Calculated properties

Compound & Space group & Case & Functional & Remark & Result \\
\hline
Cu2CdSiS4 & Pmn2_1, no. 31 & Si 2p, reference: silicon, in space group 227 & r2SCAN & - & core-level-to-VBM binding energy difference 101.09 eV; XPS chemical shift 2.30 eV; initial-state contribution to the core-level shift 1.92 eV; screening contribution to the core-level shift 0.39 eV \\
S-phase MgCuAl2 & - & - & r2SCAN & - & total e–ph coupling constant 0.26; partial λ of the lowest three phonon branches relative to λ_tot 20 %; superconducting transition temperature 0.00 K; anisotropic superconducting transition temperature 0.00 K; phonon-enhanced Sommerfeld coefficient 3.1 mJ/(K² mol of formula units); N(E_F) for both spins 0.26 per eV per atom \\
AuInSe2 & I-42m, no. 121 & - & r²SCAN+rVV10 and r²SCAN & - & strongest IR peak position 177 cm^-1; band strength A of the most intense IR absorption 172 km/mol; total IR intensity 404 km/mol; highest LO frequency of the IR-active modes 239 cm^-1 \\
AgCu(BF4)2 & P-3m1 & holes & HSE06 with spin–orbit coupling & The holes are so heavy that they may hop rather than move in bands, which the calculation assumes & thermopower S with 1e+18 carriers/cm³ at 900 K 909 μV/K; thermopower S with 1e+19 carriers/cm³ at 900 K 711 μV/K; thermopower S with 1e+20 carriers/cm³ at 900 K 512 μV/K; thermopower S with 1e+21 carriers/cm³ at 900 K 313 μV/K \\
CaVSi2O6 & C2/c, no. 15 & - & r²SCAN+U & - & phonon cutoff frequency 1149 cm^-1; highest LO phonon frequency at Γ 1126 cm^-1; mean phonon frequency 469 cm^-1; Debye characteristic temperature from the first moment of the phonon spectrum 900 K; widest phononic band gap 160 cm^-1; ZPE 87.3 meV per atom \\
wurtzstannite Cu2HgGeS4 & - & - & HSE06 with spin–orbit coupling & - & Seebeck coefficient S of the undoped material at 900 K -479 μV/K \\
Hf3C2N & Immm, no. 71 & - & r2SCAN & - & total e–ph coupling constant 0.36; partial λ of the lowest three phonon branches relative to λ_tot 17 %; superconducting transition temperature 0.23 K; anisotropic superconducting transition temperature 0.24 K; T_c^McMillan 0.30 K; Tc (Allen-Dynes) 0.30 K \\
NaBaAlS3 & Pnma & - & r2SCAN & - & mean onsite force constant of the sodium atoms 28 N/m; mean onsite force constant of the barium atoms 71 N/m; mean onsite force constant of the aluminum atoms 218 N/m; mean onsite force constant of the sulfur atoms 115 N/m \\
BaCo2(AsO4)2 & R-3 & - & r²SCAN+U & - & r.m.s. amplitude of thermal vibration of O along the c-axis at T = 298 K 0.105 angstrom; √⟨u_⊥c²⟩ of O at 298 K 0.090 angstrom \\
CsYZnSe3 & Cmcm, no. 63 & at 300 K & r²SCAN+rVV10 & - & phonon thermal conductivity (κ_ph) 1.7 W/mK; isotope-pure lattice thermal conductivity (LTC) 1.7 W/mK; lattice thermal conductivity at a grain size of 100 nm 1.3 W/mK; lattice contribution to the thermal diffusivity 1.2 mm²/s; isochoric volumetric heat capacity 1.35 MJ/(m³ K); heat-capacity-weighted phonon–phonon linewidth in per cent of frequency 2.0 \\
rocksalt TaC & Fm-3m, no. 225 & - & PBEsol with spin–orbit coupling & - & T_c (μ* = 0.10) 10 K; T_c (μ* = 0.16) 5.9 K \\
Gd3Y13O24 & C2, no. 5 & at 300 K & r2SCAN & - & 50% thermal conductivity accumulation frequency 57 cm^-1; 90% thermal conductivity accumulation frequency 105 cm^-1 \\